compound  space group  system  theory  remark  result
bare Ag(111)  -  ordered monolayer of the sulfonic acid C4H10O3S (R-SO3H → RSO3* + ½ H2, R = butyl)  r2SCAN+rVV10 on rev-vdW-DF2 geometries  not checked against measurements; a small difference, which magnifies errors  reaction energy per added molecule (on going from 3.47 to 3.97 per nm², negative if favourable) -1.5 eV; reaction energy per added molecule (on going from 3.97 to 4.63 per nm², negative if favourable) -1.4 eV
amorphous ternary oxide containing gallium and zinc in a mole ratio of 5 to 1  -  Ga atom (bonded to 4 O; 2.50 Å from the defect) at an O vacancy holding two H (charge +2; as one H on metal and a hydroxyl; the missing O was bonded to 2 Ga and 1 Zn; nearest metals Ga at 1.8 Å, Ga at 2.1 Å, Zn at 2.5 Å, Ga at 2.9 Å and Ga at 3.1 Å)  r2SCAN meta-GGA  such values missed their lab check; a learned potential made the glass  quadrupole coupling C_Q of ⁷¹Ga -21.6 MHz; field-gradient asymmetry η 0.30
bixbyite In2O3  Ia-3  Ga on In's site next to Mg on In's site, charge 0, spin 1/2, on the In site with 6 O at a mean 2.18 Å and the In site with 6 O at a mean 2.19 Å, about C1 symmetry, nucleus: In with 5 O at 2.11 to 2.20 Å, 2.57 Å from the atom with the most spin  DD-PBE0 on HSE06 geometries  a lower, rearranged state exists; the isotropic part lacks core polarization  isotropic ¹¹⁵In hyperfine coupling a -192 MHz; axial ¹¹⁵In hyperfine coupling b (A∥ = a + 2b) 1.51 MHz
monoclinic ZrO2  P21/c  Cl on O's site next to interstitial F, charge -1, spin 1/2, on the O site with 3 Zr at a mean 2.09 Å, about C1 symmetry, nucleus: O with 4 Zr at 2.12 to 2.27 Å, 2.12 Å from the atom with the most spin  DD-PBE0 on HSE06 geometries  -  isotropic ¹⁷O hyperfine coupling a 1.26 MHz; axial ¹⁷O hyperfine coupling b (A∥ = a + 2b) -6.24 MHz; quadrupole coupling eQVzz/h of ¹⁷O -0.46 MHz; net spin on the atom (in its Voronoi cell) 0.065 electrons
the reaction Ni(CH3CH(CH2)NC(CH3)NCH(CH3)CH3)(iPr-amd)* → Ni(iPr-amd)* + CH3CH(CH2)NC(CH3)NCH(CH3)CH3* on Ni/Si-terminated NiSi(010) (axes b < a < c)  -  iPr-amd: N,N'-diisopropylacetamidinate  optB88-vdW//rev-vdW-DF2  this method puts whole depositions too far uphill; the surface itself rearranges  reaction energy (each species adsorbed separately) -1.60 eV
Si-I  -  Te-Sb pair (Te_Si–Sb_Si), overall spin moment 1 μB when the defect charge is +2, 0 μB when it is +1  HSE06 hybrid DFT  it has rearranged away from the named sites; the pair isn't bound at some charges; one vibration describes it poorly; such barriers missed their lab check, and real ones can be far lower  classical capture barrier from the configuration-coordinate curves (hole capture at charge +1) 0.09 eV; Marcus capture barrier (hole capture at charge +1) 0.02 eV
(101) face of alpha-cristobalite SiO2 carrying 4.9 hydroxyls per square nanometre as single silanols  -  surface O atom (bonded to Si, and to Ge of the adsorbate; 0.3 Å below the adsorbate-free surface's top heavy atom) beside the adsorbed product of the step O-GeCl3* + Sb(SiMe3)3 → O-GeCl2(Sb(SiMe3)2)* + SiMe3Cl (earlier: GeCl4 binds at O-H and loses Cl as HCl), adsorbed at an areal density of 0.61/nm²  r2SCAN+rVV10  the product may have lower forms  bond length O-Si 1.62 Å; bond length O-Ge (to the adsorbate) 1.78 Å
H3PO4 attack on cluster-modeled low-k organosilicate (Si(CH3)(OH)2-OSiH3) in water with Si-O bond rupture  -  4 extra explicit H2O, [etchant] = 1 M, associative pathway  ωB97M-V/C-PCM//B3LYP-D4  this method missed its lab check  Gibbs energy of the reactant complex relative to the separated reactants (25 °C) 17.2 kJ/mol; Gibbs energy of the first transition state relative to the separated reactants (Si-O forms, 25 °C) 80.8 kJ/mol; Gibbs energy of the intermediate relative to the separated reactants (adduct, 25 °C) 74.2 kJ/mol; Gibbs energy of the second transition state relative to the separated reactants (Si-O breaks and H transfer, 25 °C) 84.6 kJ/mol; Gibbs energy of the product complex relative to the separated reactants (25 °C) 24.3 kJ/mol
β-Si3N4  P63/m  Hf on Si's site next to P on Si's site, charge -3, atom: P with 2 N at 1.83 to 1.84 Å, part of the defect  r2SCAN ΔSCF  such values missed their lab check, which had only other elements  core-level P 2p binding-energy shift (relative to P on Si's site at charge +1) -6.22 eV; initial-state part of the P 2p shift (relative to P on Si's site at charge +1) -5.81 eV; final-state (screening) part of the P 2p shift (relative to P on Si's site at charge +1) -0.41 eV
hydroxylated hexagonal La2O3(0001) surface at a coverage of 10.0 OH nm⁻²  -  C atom (bonded to H, N and C; one of 2 alike) of intact adsorbed pyridine, adsorbed at an areal density of 0.83/nm²  r2SCAN+rVV10  one of several forms of this termination; the surface is metastable, as it has a lower form  bond length C-H 1.09 Å; bond length C-N 1.34 Å; bond length C-C 1.39 Å; height above the adsorbate-free surface's top heavy atom 1.4 Å
ordered Hf0.5Zr0.5O2  Pc  Ta-Ga pair (Ta_Hf–Ga_Hf), polar orthorhombic phase, Hf and Zr in alternate (001) planes, charge +1, spin 1/2, about C1 symmetry, nucleus: Ta with 7 O at 1.92 to 2.27 Å, part of the defect, 4.22 Å from the atom with the most spin  DD-PBE0 on HSE06 geometries  a lower, rearranged state exists  net spin on the atom (in its Voronoi cell) 0.000 electrons
cubic Y2O3  Ia-3  Mn migration by the interstitial mechanism, path: the lowest for long-range travel, charge +3  r2SCAN meta-GGA  depends on the cell's size; a rival form or path lies close; the supercell may bias an open shell's anisotropy; not checked against measurements  slope of the migration barrier with tensile biaxial strain in the (001) plane (minimum over orientations) -124 meV/%; slope of the migration barrier with tensile biaxial strain in the (001) plane (maximum over orientations) 165 meV/%; slope of the migration barrier with tensile strain under uniaxial stress along [110] (minimum over orientations) -136 meV/%; slope of the migration barrier with tensile strain under uniaxial stress along [110] (maximum over orientations) 138 meV/%
MoF6 adsorbed on Si-terminated tetragonal MoSi2(112) precovered with 6.5 CH3 per nm²  -  simulation cell of 1.24 nm² in the surface plane  r2SCAN+rVV10//rev-vdW-DF2  the same calculation in rev-vdW-DF2 missed its lab check on clean surfaces; the surface itself rearranges; the layer rearranges into a higher form than its reference, and a lower one may exist; a ligand has nearly left the adsorbed molecule; the layer has a lower arrangement that the search missed; may include a further rebuilding of the surface  change in adsorption energy from the clean surface (positive if weaker) 1.72 eV
monoclinic HfO2  -  Nb-for-Hf substitution (Nb_Hf), charge 0, spin 1/2, about C1 symmetry, nucleus: O with 1 Nb at 2.16 Å and 3 Hf at 2.16 to 2.26 Å, 2.16 Å from the atom with the most spin  DD-PBE0 on HSE06 geometries  -  isotropic ¹⁷O hyperfine coupling a 1.49 MHz; axial ¹⁷O hyperfine coupling b (A∥ = a + 2b) -3.79 MHz; quadrupole coupling eQVzz/h of ¹⁷O -1.10 MHz; net spin on the atom (in its Voronoi cell) 0.033 electrons
SiH3CH3 adsorbed on Si-terminated Mo3Si(110) precovered with 5.9 I per nm²  -  simulation cell of 1.35 nm² in the surface plane  optB88-vdW//rev-vdW-DF2  the same calculation in rev-vdW-DF2 missed its lab check on clean surfaces; it binds differently on the clean surface  change in adsorption energy from the clean surface (positive if weaker) 1.00 eV
SiO2/Si(110) interface  -  O atom (bonded to 1 Si at 1.60 Å and 1 P at 1.61 Å with an angle of 146°; bonded to the added P; 2.9 Å into the amorphous SiO2 from the interface) at a Si dangling bond (backed by three O) with P in place of the Si (charge 0; 4.3 Å into the amorphous SiO2 from the interface) in a stack  HSE06 hybrid DFT  one small model of the interface  intrinsic-atomic-orbital (IAO) charge of O (ground state) -0.87 e
V_O near the GeO2/Ge(110) interface  -  5.2 Å into the amorphous GeO2 from interface 1, site bonded to 2 Ge, EF at the VBM of Ge, vs. O2 molecules  HISS  one site in one model; a charge may be bound only by the small cell; not checked against measurements  formation energy (charge -2) 5.91 eV
O diffusion along the Σ11 (332)[1-10] symmetric tilt grain boundary in bcc Mo  -  -  GGA-PBEsol  the same calculation in r2SCAN missed its lab check; the path in the bulk is nearly flat, and its top is unsure  activation energy in the easiest direction minus the bulk's 1.22 eV; activation energy in the easiest direction minus the bulk's, plus the segregation energy -1.34 eV
amorphous ternary oxide containing indium and gallium in a mole ratio of 1 to 5  -  H atom (of a hydroxyl; nearest O at 0.971 and 2.19 Å; its O has Ga at 2.19 Å (which has 6 O), In at 2.25 Å (5 O), In at 2.31 Å (6 O)) at interstitial H (charge +1; as a hydroxyl; nearest metals Ga at 2.5 Å, In at 2.6 Å, Ga at 2.6 Å, In at 2.6 Å and Ga at 2.7 Å)  r2SCAN meta-GGA  such values missed their lab check, which had only other elements; a learned potential made the glass  quadrupole coupling C_Q of ²H 0.279 MHz; field-gradient asymmetry η 0.01
Ru(C2H4)F4(ads) → RuF4(ads) + C2H4(ads) on mixed-terminated (Al/Ru) RuAl(110)  -  -  harmonic transition-state theory on optB88-vdW//rev-vdW-DF2  the same calculation in rev-vdW-DF2 missed its lab check on barriers; only an estimate, as no saddle converged  log10 of the forward rate constant in s⁻¹ (200 °C) 7.3; log10 of the forward rate constant in s⁻¹ (300 °C) 8.4; log10 of the forward rate constant in s⁻¹ (400 °C) 9.2; log10 of the backward rate constant in s⁻¹ (300 °C, per site at unit coverages) 5.1
wurtzite GaN  P63mc  In-Fe pair (In_Ga–Fe_Ga), charge 0, spin 5/2, about Cs symmetry, nucleus: Ga with 4 N at 1.93 to 1.96 Å, 3.22 Å from the atom with the most spin, mean of 2 alike  r2SCAN on HSE06 geometries  -  quadrupole coupling eQVzz/h of ⁶⁹Ga -3.96 MHz; net spin on the atom (in its Voronoi cell) 0.012 electrons
w-AlN  -  Ti-Sc pair (Ti_Al–Sc_Al), charge -1, spin 1, about Cs symmetry, nucleus: Al with 4 N at 1.84 to 1.90 Å, 3.16 Å from the atom with the most spin, mean of 2 alike  r2SCAN on HSE06 geometries  -  quadrupole coupling eQVzz/h of ²⁷Al -3.37 MHz; net spin on the atom (in its Voronoi cell) 0.006 electrons
amorphous ternary oxide containing indium and gallium in a mole ratio of 1 to 2  -  O atom (bonded to 3 Ga at 1.85 to 2.28 Å), no defects, quench #6  r2SCAN meta-GGA  such values missed their lab check; a learned potential made the glass; the sign means little, as η is near 1  quadrupole coupling C_Q of ¹⁷O -4.84 MHz; field-gradient asymmetry η 0.97
HfSiO4  I41/amd  Co on Hf's site, charge +1, spin 3, about C1 symmetry  r2SCAN on HSE06 geometries  a lower, rearranged state exists; the ground state is unsure  net spin on all the Co atoms 3.15 electrons; net spin on all the Hf atoms -0.02 electrons; net spin on all the O atoms 2.88 electrons; net spin on all the Si atoms -0.01 electrons
monoclinic Ga2O3  -  Zn-Ge pair (Zn_Ga–Ge_Ga), ground-state configuration in each charge state  HSE06 hybrid DFT  the pair may not be bound; the supercell may bias an open shell's anisotropy; not checked against measurements  lowest principal value of the elastic dipole (positive if it expands the crystal) (charge +2, Fermi level at the valence band top) 1.2 eV; middle principal value of the elastic dipole (positive if it expands the crystal) (charge +2, Fermi level at the valence band top) 6.9 eV; highest principal value of the elastic dipole (positive if it expands the crystal) (charge +2, Fermi level at the valence band top) 6.9 eV
dissociation of adsorbed HCHO into adsorbed HCO and H on Cl-precovered Ru(0001) (5.9 Cl atoms per nm²)  -  simulation cell of 1.02 nm² in the surface plane  rev-vdW-DF2  this method missed its lab check on clean surfaces' barriers  activation barrier from the adsorbed reactant 0.14 eV; reverse activation barrier from the separately adsorbed products 0.70 eV; energy of the transition state less that on the clean surface, both relative to the gas 0.55 eV
amorphous ternary oxide containing indium and zinc in a mole ratio of 1 to 2  -  O atom (bonded to 1 In and 3 Zn; 2.68 Å from the defect) at interstitial H (charge +1; as a hydroxyl; nearest metals Zn at 2.2 Å, Zn at 2.5 Å, In at 2.6 Å, In at 2.6 Å and In at 2.8 Å)  r2SCAN meta-GGA  such values missed their lab check; a learned potential made the glass  quadrupole coupling C_Q of ¹⁷O 3.83 MHz; field-gradient asymmetry η 0.56
amorphous Ga-Zn oxide (Ga:Zn = 1:1)  -  Ga atom (bonded to 4 O; 3.84 Å from the defect) at an O vacancy (charge +2; the missing O was bonded to 1 Ga and 3 Zn; nearest metals Ga at 2.2 Å, Zn at 2.7 Å, Zn at 2.8 Å, Zn at 2.8 Å and Zn at 3.1 Å)  r2SCAN meta-GGA  not checked against measurements; a learned potential made the glass; includes a lasting rearrangement of the glass; without the cell's charged background, about 0.2 eV higher per unit of positive charge; with the core hole its sign may differ  initial-state Ga 1s binding-energy shift (relative to its element's mean in the defect-free film) 0.19 eV; initial-state Ga 1s binding-energy shift (relative to the same atom without the defect) 0.20 eV
wurtzite ZnO  P63mc  S on O's site next to a vacancy of O, net spin 0 μB at charge +2 and 1 μB at charge +1, in a metastable form at charge +1  HISS  one charge is never the lowest (negative U); this method missed its lab check  transition level above valence band (+2/+1) 2.59 eV; transition level below conduction band (+2/+1) 0.87 eV
Al(CH3CH(CH2)CH3)2Cl adsorbed on Al/Cu-terminated θ-CuAl2(101)  -  -  r2SCAN+rVV10//rev-vdW-DF2  the same calculation in rev-vdW-DF2 missed its lab check on binding energies  harmonic free energy of adsorption at 10 Pa (200 °C) -0.33 eV; harmonic free energy of adsorption at 10 Pa (300 °C) -0.04 eV; harmonic free energy of adsorption at 10 Pa (400 °C) 0.24 eV
CH3OH adsorbed on F-precovered Rh(111) with 11.9 F atoms per nm²  -  simulation cell of 1.01 nm² in the surface plane  RPBE//rev-vdW-DF2  the same calculation in rev-vdW-DF2 missed its lab check on clean surfaces  adsorption energy (negative if bound) -0.46 eV; change in adsorption energy from the clean surface (positive if weaker) -0.43 eV
N vacancy in the near-interface region of Si3N4 on polar-face Al0.25Ga0.75N  -  depth 3.9 Å into Al0.25Ga0.75N from interface 1 (metal-face Al0.25Ga0.75N(0001)/Si3N4 interface), bonded to 4 Ga  HSE06 hybrid DFT  one site in one model; this method missed its lab check  vertical level above valence band of Al0.25Ga0.75N (charge 0 to -1) 4.05 eV; relaxation energy after the vertical transition (charge 0 to -1) 0.77 eV; vertical level above valence band of Al0.25Ga0.75N (charge -1 to 0) 2.48 eV; relaxation energy after the vertical transition (charge -1 to 0) 0.80 eV; mass-weighted displacement ΔQ between the charge states (0/-1) 3.5 amu^½ Å